We ran MEAM (force field) on orthorhombic NiCu5 (space group Cmmm) and found that its volume is 12 A^3/atom.
When B2 MnV is calculated with r2SCAN-L, the DOS near EF (about ±0.2 eV) is 0.308 states/eV per atom and the average Fermi velocity is 5.264 10⁵ m/s.
When orthorhombic Na2SeO4 (space group Cmcm) (uniaxial strain ∥ [010]: +1.5%) is calculated with DFT-LDA, the directional harmonic mean hole mass ⟨1/mh*⟩⁻¹ is 3.106 m0.
When SrCr4Se8 (space group R-3m) (spins ferromagnetic) is calculated with MN15-L, the DOS near EF (about ±0.4 eV) is 0.307 states/eV per atom, the near-EF spin polarization is 80.23 % and the maximum atom-resolved spin moment is 3.442 μB.